DFT results

## amorphous GaZnO_x (Ga/Zn = 5/1), H atom (of a hydroxyl; nearest O at 1.044 and 1.41 Å; its O has Ga at 1.84 Å (which has 4 O), Ga at 1.89 Å (5 O)) at interstitial H (charge +1; as a hydroxyl; nearest metals Ga at 2.3 Å, Ga at 2.4 Å, Zn at 2.4 Å, Ga at 2.7 Å and Ga at 2.8 Å)
DFT-r2SCAN results
remark: such values missed their lab check, which had only other elements; a learned potential made the glass
C_Q (e²qQ/h) of ²H: 0.111 MHz
quadrupolar asymmetry: 0.12

## amorphous In-Ga-Zn oxide (In:Ga:Zn = 3:1:1), H atom (neighbours In at 1.89 Å (which has 5 O), In at 1.99 Å (4 O); nearest O at 2.38 and 2.48 Å) at interstitial H (charge -1; as H on metal; nearest metals In at 1.9 Å, In at 2.0 Å, In at 2.7 Å, Zn at 2.9 Å and In at 3.2 Å)
HSE06 on r2SCAN geometries results
remark: such values missed their lab check, which had only other elements; a learned potential made the glass; usually not the lowest form at this charge; includes a lasting rearrangement of the glass
C_Q (e²qQ/h) of ²H: 0.035 MHz
quadrupolar asymmetry: 0.78

## amorphous InGaZnO₄ (a-InGaZnO₄), H atom (of a hydroxyl; nearest O at 1.035 and 1.48 Å; its O has Ga at 1.86 Å (which has 5 O), In at 2.17 Å (6 O)) at interstitial H (charge +1; as a hydroxyl; nearest metals Ga at 2.3 Å, Zn at 2.6 Å, In at 2.8 Å, In at 2.9 Å and In at 3.0 Å)
DFT-r2SCAN results
remark: such values missed their lab check, which had only other elements; a learned potential made the glass; includes a lasting rearrangement of the glass
C_Q (e²qQ/h) of ²H: 0.129 MHz
quadrupolar asymmetry: 0.07

## amorphous In-Ga-Zn oxide (In:Ga:Zn = 4:1:1), H atom (neighbours In at 1.91 Å (which has 4 O), In at 2.04 Å (6 O); nearest O at 2.58 and 2.59 Å) at interstitial H (charge -1; as H on metal; nearest metals In at 1.9 Å, In at 2.0 Å, Ga at 2.8 Å, In at 3.0 Å and In at 3.1 Å)
HSE06 on r2SCAN geometries results
remark: such values missed their lab check, which had only other elements; a learned potential made the glass; usually not the lowest form at this charge
C_Q (e²qQ/h) of ²H: 0.035 MHz
quadrupolar asymmetry: 0.51